Simulation summary

compound & system & method & remark & enthalpy of mixing from the two-dimensional end members InSbSe2Te and InSbS2Te of the same structure type [meV atom⁻¹] \\
\hline
In3Sb3SeS5Te3 & ultrathin sheet & PBE+D3 & doubtful: it includes the strain energy of another functional's geometry & 4.445 \\